Calculated properties

At the LDA level, Cd6S5Se in P3m1 shows an E<sub>f</sub> of -0.6 eV/atom. At the r2SCAN level, ZnGaInO<sub>4</sub> in R3m (biaxially strained by -1.5% in the (0001) plane) shows an average volume per atom of 11 Å3/atom. According to PBEsol, Ga<sub>3</sub>PAs<sub>2</sub> in P3m1 has an elastic stiffness constant C<sub>33</sub> of 153.4 GPa and an elastic stiffness constant C<sub>44</sub> of 40.92 GPa. At the PBEsol level, MnSrO<sub>3</sub> in I4/mcm shows a net spin moment of 0.0 Bohr magnetons per atom. According to TASK, Cd<sub>2</sub>AsCl in R3m (biaxially strained by +2.4% in the (0001) plane) has a calculated direct band gap of 0.375 eV. According to r2SCAN, GaInTe<sub>2</sub> in I4/mcm (optimized at 4 GPa from an initial P4/ncc cell) has an average volume per atom of 27 Å3/atom. At the PBEsol level, ZnMg<sub>2</sub>O<sub>3</sub> in P-3m1 (uniaxial strain ∥ [0001]: -0.5%) shows an E<sub>strain</sub> of 0.247 meV per atom and a tension-positive uniaxial stress of -1.449 GPa. According to PBE, Pd<sub>4</sub>Pt<sub>2</sub>GeSi<sub>2</sub> in Amm2 has a unit cell dimension a of 3.625 Å, a unit-cell edge length b of 11.02 Å, a length of lattice vector c of 6.771 Å, a calculated density of 11.60 g/cm3, an average nearest-neighbour interatomic distance of 2.470 Å and a minimum first-shell distance around Pt of 2.379 Å.